Simulation summary

With r2SCAN+rVV10, we obtain for Sn3PbTe4 (Pm-3m) (remark: doubtful: it includes the strain energy of another functional's geometry) an energy of mixing from PbTe and SnTe in the Fm-3m structure of 6.057 meV/atom.